ordered SnS1.5Se0.5 [Imm2, orthorhombic] (under uniaxial strain of +1.2% in the [100] direction) was studied in DFT (r2SCAN), where its lattice constant a equals 7.514 Å, its lattice constant b equals 7.525 Å, its lattice constant c equals 10.49 Å, its density equals 4.621 g/cm³, its mean distance to the nearest neighbour equals 2.598 Å and its shortest distance from Sn to its first shell of neighbours equals 2.571 Å. ordered Cd0.2Mg0.8S [R3m, rhombohedral] was studied in DFT-PBEsol, where its hole mass (harmonic mean over directions) equals 0.598 m_e. rock salt SeSr was studied in DFT-PBEsol, where its Poisson's ratio (Hill average) equals 0.235, its longitudinal speed of sound in a polycrystal equals 4.264 km/s, its transverse speed of sound in a polycrystal equals 2.510 km/s and its elastic Debye temperature equals 266.9 K. zinc-blende CdTe [F-43m] was studied in DFT (LDA), where its calculated band gap equals 0.40 eV. Experiment gives CdTe (F-43m) a band gap of 1.5 eV (zinc blende). Within DFT-PBEsol, a nanosheet of GeSe (remark: without LO-TO splitting) is found to have a highest zone-center phonon of 236 cm-1. CNNi8 [Fm-3m, cubic] was studied in DFT-PBE, where its formation energy equals 0.14 eV/atom. Within DFT-PBEsol, GeO6Sb2 [R3, rhombohedral] (in the SnSb2O6 lattice) is found to have an elastic constant C33 of 175.0 GPa, an elastic constant C44 of 27.56 GPa, a Poisson's ratio (Hill average) of 0.205, a longitudinal speed of sound in a polycrystal of 3.946 km/s, a transverse speed of sound in a polycrystal of 2.405 km/s and an elastic Debye temperature of 320.4 K. BaNb2O6Pb [I4/mmm, tetragonal] was studied in DFT-PBEsol, where its volume equals 13.3 Å³/atom. A nanosheet of BiI6Sb (εxx = +2%, other strain components zero, x ∥ shortest lattice vector) was studied in DFT-PBE, where its electron affinity equals 4.09 eV. GaN5Y4 [R-3m, rhombohedral] (in the Sc4GaN5 lattice) was studied in DFT-PBEsol, where its mean distance to the nearest neighbour equals 2.197 Å and its mean distance from the Y site to its 6 nearest neighbours equals 2.247 Å. Within DFT-PBE, Al4N3P [Pm, monoclinic] is found to have an electron effective mass of 0.24 m_e. Within SCAN, S7SeSn2W2 [P3m1, trigonal] (remark: doubtful: it includes the strain energy of another functional's geometry) is found to have a formation energy of -0.35 eV/atom. Within PET-MAD-S 1.6 (machine-learned potential), Al4InN6Y [P3m1, trigonal] (remark: without LO-TO splitting) is found to have a highest zone-center phonon of 846 cm-1. Within DFT-PBEsol, Au3Ni5 [I4/mmm, tetragonal] ((110)-plane biaxial strain: -3%) is found to have a density of states within about 0.2 eV of the Fermi level of 1.525 states/eV per atom, a spin polarisation near the Fermi level of -74.40 % and a largest spin moment on one atom of 0.641 μB. AlMo6Pt [P-4m2, tetragonal] (under uniaxial strain of -3% in the [100] direction) was studied in SevenNet-0 (machine-learned potential), where its energy relative to the unstrained cell equals 17.41 meV/atom and its uniaxial stress, positive in tension equals -11.40 GPa. Within vdW-DF2, 2H-WTe2 [P63/mmc] (-3% biaxial strain in the (0001) plane) is found to have an energy relative to the unstrained cell of 21.76 meV/atom and a mean in-plane stress, positive in tension of -4.158 GPa. CoPt3Si8 [Cmmm, orthorhombic] (in the CoNi3Si8 lattice) was studied in DFT-PBEsol, where its calculated band gap equals 0.00 eV. Al2BiO6Sc [R3, rhombohedral] (under uniaxial strain of +1.6% in the [0001] direction) was studied in mBJ, where its electron effective mass equals 0.80 m_e. CGe5Si6 [P3m1, trigonal] (under an applied pressure of 4 GPa) was studied in MACE-MPA-0 (machine-learned potential), where its volume equals 19.1 Å³/atom. Mo2S5Se3W2 [P3m1, trigonal] was studied in hybrid DFT (HSE06), where its calculated smallest direct gap equals 1.291 eV. Within PBE+U, Cd2FeO8V2 [Cmce, orthorhombic] is found to have a formation energy of -1.98 eV/atom. Within optB88-vdW, CrNiO4Pd2 [P2/m, monoclinic] is found to have a calculated band gap of 0.00 eV. O10Ta3V [Pm, monoclinic] was studied in DFT-PBEsol, where its electron effective mass equals 0.76 m_e. Ag3Au [Cmmm, orthorhombic] (under uniaxial strain of +1.5% in the [001] direction) was studied in rSCAN, where its calculated band gap equals 0.00 eV.